Calculated properties

compound & space group & system & functional & E_form [eV atom⁻¹] \\
\hline
AgAl(S0.625Se0.375)2 & No. 122 & random solid solution & DFT (r2SCAN) & -0.84 \\
tetragonal NbRu & - & - & DFT (r2SCAN) & -0.23 \\
La3V2N6 & I4/mmm & - & DFT (r2SCAN) & -1.53 \\
BaZn(CO3)F2 & P63/m & - & DFT (r2SCAN) & -2.57 \\
BaLu2O4 & No. 62 & - & DFT (r2SCAN) & -3.58 \\
Ca2NiO6Pt & No. 12 & - & DFT (r2SCAN) & -1.75 \\
(In0.104Ga0.896)2O3 & No. 167 & random solid solution & DFT (r2SCAN) & -2.02 \\
BiMg2O6P & No. 63 & - & DFT (r2SCAN) & -2.50 \\
Y5Ge2.25Ga0.75 & No. 193 & random solid solution & DFT (r2SCAN) & -0.85 \\
BiMgZn & No. 12 & - & r²SCAN+rVV10 & -0.04 \\
AgSbSCl2 & Cmcm & - & r²SCAN+rVV10 & -0.68 \\
AlInP2 & No. 115 & - & DFT (r2SCAN) & -0.55 \\
In4GeS4 & Pa-3 & - & DFT (r2SCAN) & -0.64 \\
Ba2MgPd2 & R-3m & - & r²SCAN+rVV10 & -0.48 \\
Nb0.5Ti0.5C & No. 225 & random solid solution & DFT (r2SCAN) & -0.84 \\
Br6Cu2Tc & No. 148 & - & r²SCAN+rVV10 & -0.48 \\